At the LDA on r2SCAN+rVV10 geometries level, an orthorhombic (Pca2_1) HfO2(001) ferroelectric capacitor with N-terminated TaN(111) electrodes at zero bias (8 cation planes thick, rock-salt TaN strained to fit the film, abrupt single-domain model, polarization counted from cubic fluorite) (remark: the same calculation in r2SCAN+rVV10 missed its lab check; an electrode reconstructed; includes any change in the interface's bonding) shows an electron barrier with polarization pointing away from the electrode minus that with it pointing toward the electrode of -1.38 eV.

According to RPBE on r2SCAN+rVV10 geometries, a shorted capacitor of wurtzite Al0.67Sc0.33N (0001) between Ta(111) electrodes (8 cation planes thick, ordered alloy with zigzag chains of the rarer cation, bcc Ta strained to fit the film, single domain) (remark: the same calculation in r2SCAN+rVV10 missed its lab check; the electrode is strained by up to 5.3%; an electrode reconstructed; an interface reacted; includes any change in the interface's bonding) has an electron barrier with polarization pointing away from the electrode minus that with it pointing toward the electrode of 0.44 eV.

At the PBEsol with a finer k-mesh on r2SCAN+rVV10 geometries level, the V(001)/P4mm-KNbO3(001)/V(001) junction in short circuit (17 cation planes thick, ending in NbO2, bcc V strained to fit the film, abrupt single-domain model) (remark: the same calculation in r2SCAN+rVV10 missed its lab check; the electrode is strained by up to 5.8%; sensitive to spin; carriers spilled into the film in r2SCAN+rVV10, so barriers and fields reflect a pinned band edge, not the interface; includes any change in the interface's bonding) shows an electron barrier with polarization pointing away from the electrode minus that with it pointing toward the electrode of 0.58 eV.

According to PBEsol with a finer k-mesh on r2SCAN+rVV10 geometries, the Pt(001)/P4mm-KNbO3(001)/Pt(001) junction in short circuit (17 cation planes thick, ending in NbO2, fcc Pt strained to fit the film, abrupt single-domain model) (remark: the same calculation in r2SCAN+rVV10 missed its lab check; sensitive to the k-mesh; carriers spilled into the film in r2SCAN+rVV10, so barriers and fields reflect a pinned band edge, not the interface; includes any change in the interface's bonding) has an electron barrier with polarization pointing away from the electrode minus that with it pointing toward the electrode of 0.42 eV.

According to TASK on r2SCAN+rVV10 geometries, a wurtzite Al0.67Sc0.33N(0001) capacitor with short-circuited Pt(111) electrodes (8 cation planes thick, ordered alloy with zigzag chains of the rarer cation, at +2% biaxial strain, fcc Pt strained to fit the film, abrupt single-domain model) (remark: the same calculation in r2SCAN+rVV10 missed its lab check; includes any change in the interface's bonding) has an electron barrier with polarization pointing away from the electrode minus that with it pointing toward the electrode of -0.11 eV.

According to LDA on r2SCAN+rVV10 geometries, a wurtzite ZnO(0001) capacitor with short-circuited Al(111) electrodes (8 cation planes thick, fcc Al strained to fit the film, single domain) (remark: the same calculation in r2SCAN+rVV10 missed its lab check; an electrode reconstructed; an interface reacted; sensitive to the k-mesh; carriers spilled into the film in r2SCAN+rVV10, so barriers and fields reflect a pinned band edge, not the interface; includes any change in the interface's bonding) has an electron barrier with polarization pointing away from the electrode minus that with it pointing toward the electrode of -0.02 eV.

At the PBEsol with a finer k-mesh on r2SCAN+rVV10 geometries level, a shorted capacitor of wurtzite Al0.67Sc0.33N (0001) between Zr(0001) electrodes (8 cation planes thick, ordered alloy with zigzag chains of the rarer cation, hcp Zr strained to fit the film, single domain) (remark: the same calculation in r2SCAN+rVV10 missed its lab check; an interface reacted; a band edge may be pinned at the Fermi level; includes any change in the interface's bonding) shows an electron barrier with polarization pointing away from the electrode minus that with it pointing toward the electrode of -0.07 eV.

At the r2SCAN+rVV10 level, a shorted capacitor of polar (Pca21) Hf0.5Zr0.5O2 (001) between W(110) electrodes (8 cation planes thick, ordered alloy, bcc W strained to fit the film, abrupt single-domain model, polarization counted from cubic fluorite, with Ta in place of all the outermost cations and 1/2 O added for each outermost cation at its top interface, at the bottom electrode) (remark: this method missed its lab check; includes any change in the interface's bonding) shows an electron barrier with polarization pointing away from the electrode minus that with it pointing toward the electrode of -0.44 eV, a ferroelectric modulation of the electron barrier height after scaling to a thick film (polarisation away from minus towards the electrode) of -0.45 eV and an effective screening length λ_eff of -0.037 Å.

According to r2SCAN+rVV10, an MFM capacitor of P4mm-phase BaTiO3 (001) with its O-terminated RuO2(110) top and bottom electrodes shorted (11 cation planes thick, ending in TiO2, rutile RuO2 strained to fit the film, abrupt single-domain model) (remark: this method missed its lab check; sensitive to spin; includes any change in the interface's bonding) has an electron barrier with polarization pointing away from the electrode minus that with it pointing toward the electrode of 0.00 eV, a ferroelectric modulation of the electron barrier height after scaling to a thick film (polarisation away from minus towards the electrode) of 0.00 eV and an effective screening length λ_eff of 0.000 Å.

At the TASK on r2SCAN+rVV10 geometries level, an orthorhombic (Pca2_1) ZrO2(001) ferroelectric capacitor with Hf-terminated HfN(111) electrodes at zero bias (8 cation planes thick, rock-salt HfN strained to fit the film, abrupt single-domain model, polarization counted from cubic fluorite) (remark: the same calculation in r2SCAN+rVV10 missed its lab check; a band edge is near the Fermi level in r2SCAN+rVV10, so carriers may spill into the film; includes any change in the interface's bonding) shows an electron barrier with polarization pointing away from the electrode minus that with it pointing toward the electrode of 1.00 eV.

At the PBEsol with a finer k-mesh on r2SCAN+rVV10 geometries level, a wurtzite AlN(0001) capacitor with short-circuited Ni(110) electrodes (8 cation planes thick, fcc Ni strained to fit the film, abrupt single-domain model) (remark: the same calculation in r2SCAN+rVV10 missed its lab check; includes any change in the interface's bonding) shows an electron barrier with polarization pointing away from the electrode minus that with it pointing toward the electrode of 0.53 eV.

According to r2SCAN+rVV10, a wurtzite-type GaN(0001) capacitor with Si-terminated NiSi2(111) electrodes at zero bias (8 cation planes thick, fluorite-type NiSi2 strained to fit the film, abrupt single-domain model) (remark: this method missed its lab check; carriers spilled into the film in r2SCAN+rVV10, so barriers and fields reflect a pinned band edge, not the interface; includes any change in the interface's bonding) has an electron barrier with polarization pointing away from the electrode minus that with it pointing toward the electrode of -1.15 eV, a ferroelectric modulation of the electron barrier height after scaling to a thick film (polarisation away from minus towards the electrode) of -1.11 eV and an effective screening length λ_eff of -0.037 Å.

According to PBEsol with a finer k-mesh on r2SCAN+rVV10 geometries, FE Hf0.5Zr0.5O2(111) (Pca2_1) between (111)-oriented palladium plates with no voltage across them (6 cation planes thick, ordered alloy, fcc Pd strained to fit the film, abrupt single-domain model, polarization counted from cubic fluorite) (remark: the same calculation in r2SCAN+rVV10 missed its lab check; includes any change in the interface's bonding) has an electron barrier with polarization pointing away from the electrode minus that with it pointing toward the electrode of 0.15 eV.

At the TASK on r2SCAN+rVV10 geometries level, a wurtzite-type Al0.75Sc0.25N(0001) capacitor with Zr-terminated ZrN(111) electrodes at zero bias (8 cation planes thick, ordered alloy with zigzag chains of the rarer cation, rock-salt ZrN strained to fit the film, abrupt single-domain model) (remark: the same calculation in r2SCAN+rVV10 missed its lab check; a band edge is near the Fermi level in r2SCAN+rVV10, so carriers may spill into the film; includes any change in the interface's bonding) shows an electron barrier with polarization pointing away from the electrode minus that with it pointing toward the electrode of -1.39 eV.

According to PBEsol on r2SCAN+rVV10 geometries, a wurtzite Al0.67Sc0.33N(0001) capacitor with short-circuited Rh(111) electrodes (8 cation planes thick, ordered alloy with zigzag chains of the rarer cation, fcc Rh strained to fit the film, abrupt single-domain model) (remark: the same calculation in r2SCAN+rVV10 missed its lab check; includes any change in the interface's bonding) has an electron barrier with polarization pointing away from the electrode minus that with it pointing toward the electrode of -0.09 eV.

At the PBEsol on r2SCAN+rVV10 geometries level, tetragonal (P4mm) PbZr0.5Ti0.5O3(001) sandwiched between SrO-terminated SrNbO3(001) electrodes under short-circuit conditions (17 cation planes thick, ending in (Zr,Ti)O2, ordered alloy, cubic perovskite SrNbO3 strained to fit the film, abrupt single-domain model) (remark: the same calculation in r2SCAN+rVV10 missed its lab check; sensitive to the k-mesh; carriers spilled into the film in r2SCAN+rVV10, so barriers and fields reflect a pinned band edge, not the interface; includes any change in the interface's bonding) shows an electron barrier with polarization pointing away from the electrode minus that with it pointing toward the electrode of 0.77 eV.

According to LDA on r2SCAN+rVV10 geometries, an orthorhombic (Pca2_1) Hf0.5Zr0.5O2(111) ferroelectric capacitor with Ru(0001) electrodes at zero bias (6 cation planes thick, ordered alloy, hcp Ru strained to fit the film, abrupt single-domain model, polarization counted from cubic fluorite, with 1 O removed for each outermost cation at its top interface, at the bottom electrode) (remark: the same calculation in r2SCAN+rVV10 missed its lab check; includes any change in the interface's bonding) has an electron barrier with polarization pointing away from the electrode minus that with it pointing toward the electrode of -0.22 eV.

According to r2SCAN+rVV10, a w-AlN(0001) parallel-plate capacitor (TiN(110) plates, shorted, V = 0) (8 cation planes thick, rock-salt TiN strained to fit the film, abrupt single-domain model) (remark: this method missed its lab check; the electrode is strained by up to 6.0%; includes any change in the interface's bonding) has an electron barrier with polarization pointing away from the electrode minus that with it pointing toward the electrode of 1.46 eV, a ferroelectric modulation of the electron barrier height after scaling to a thick film (polarisation away from minus towards the electrode) of 1.55 eV and an effective screening length λ_eff of 0.051 Å.

At the LDA on r2SCAN+rVV10 geometries level, a shorted capacitor of wurtzite Al0.67Sc0.33N (0001) between Ti-ended TiN(111) electrodes (8 cation planes thick, ordered alloy with zigzag chains of the rarer cation, rock-salt TiN strained to fit the film, abrupt single-domain model, with 1 N added for each outermost cation at its top interface, at the bottom electrode) (remark: the same calculation in r2SCAN+rVV10 missed its lab check; the electrode is strained by up to 5.6%; an electrode reconstructed; includes any change in the interface's bonding) shows an electron barrier with polarization pointing away from the electrode minus that with it pointing toward the electrode of -0.83 eV.

According to PBEsol on r2SCAN+rVV10 geometries, a (001)-oriented polar orthorhombic Hf0.5Zr0.5O2 film (space group Pca2_1) between two short-circuited TiN(110) electrodes (8 cation planes thick, ordered alloy, rock-salt TiN strained to fit the film, abrupt single-domain model, polarization counted from cubic fluorite) (remark: the same calculation in r2SCAN+rVV10 missed its lab check; includes any change in the interface's bonding) has an electron barrier with polarization pointing away from the electrode minus that with it pointing toward the electrode of 1.04 eV.

According to r2SCAN+rVV10, a wurtzite-type AlN(0001) capacitor with O-terminated IrO2(100) electrodes at zero bias (8 cation planes thick, rutile IrO2 strained to fit the film, single domain) (remark: this method missed its lab check; an electrode reconstructed; an interface reacted; includes any change in the interface's bonding) has an electron barrier with polarization pointing away from the electrode minus that with it pointing toward the electrode of 0.30 eV, a ferroelectric modulation of the electron barrier height after scaling to a thick film (polarisation away from minus towards the electrode) of 0.30 eV and an effective screening length λ_eff of 0.010 Å.

At the r2SCAN+rVV10 level, a VN(001)/P4mm-KNbO3(001)/VN(001) capacitor under short-circuit boundary conditions (17 cation planes thick, ending in NbO2, rock-salt VN strained to fit the film, abrupt single-domain model) (remark: this method missed its lab check; sensitive to the k-mesh; carriers spilled into the film in r2SCAN+rVV10, so barriers and fields reflect a pinned band edge, not the interface; includes any change in the interface's bonding) shows an electron barrier with polarization pointing away from the electrode minus that with it pointing toward the electrode of 0.03 eV, a ferroelectric modulation of the electron barrier height after scaling to a thick film (polarisation away from minus towards the electrode) of 0.03 eV and an effective screening length λ_eff of 0.003 Å.

According to r2SCAN+rVV10, the Au(001)/P4mm-KNbO3(001)/Au(001) junction in short circuit (17 cation planes thick, ending in NbO2, fcc Au strained to fit the film, abrupt single-domain model) (remark: this method missed its lab check; sensitive to the k-mesh; carriers spilled into the film in r2SCAN+rVV10, so barriers and fields reflect a pinned band edge, not the interface; includes any change in the interface's bonding) has an electron barrier with polarization pointing away from the electrode minus that with it pointing toward the electrode of 0.05 eV, a ferroelectric modulation of the electron barrier height after scaling to a thick film (polarisation away from minus towards the electrode) of 0.09 eV and an effective screening length λ_eff of 0.010 Å.

At the r2SCAN+rVV10 level, a wurtzite Al0.67Sc0.33N(0001) capacitor with short-circuited Mo(110) electrodes (8 cation planes thick, ordered alloy with zigzag chains of the rarer cation, bcc Mo strained to fit the film, abrupt single-domain model, with 2/3 N added for each outermost cation at its top interface, at the bottom electrode) (remark: this method missed its lab check; an electrode reconstructed; includes any change in the interface's bonding) shows an electron barrier with polarization pointing away from the electrode minus that with it pointing toward the electrode of -0.30 eV, a ferroelectric modulation of the electron barrier height after scaling to a thick film (polarisation away from minus towards the electrode) of -0.30 eV and an effective screening length λ_eff of -0.012 Å.